compound & case & functional & remark & energy required to remove the S atom to a free neutral atom at fixed defect charge 0 [eV] & energy required to remove the S atom to a free neutral atom at fixed defect charge -1 [eV] & S binding energy E$_b$ (vs. free atom, positive = bound, E$_F$ at the 4H-SiC VBM) [eV] & binding energy relative to an isolated S atom with the Fermi level at midgap of 4H-SiC (positive = bound) [eV] & sulfur binding energy referenced to the isolated atom in the n-type limit (Fermi energy at the CBM of 4H-SiC, positive if favorable) [eV] \\
\hline
O-vacancy–S complex near the interface of SiO$_2$ on the basal polar faces of 4H-SiC & 0.7 Å into the amorphous SiO2 from interface 2, the C face, (000-1), of 4H-SiC against SiO2 & r²SCAN & one site in one model; not checked against measurements & 3.59 & 3.29 & 3.59 & 3.59 & 3.59 \\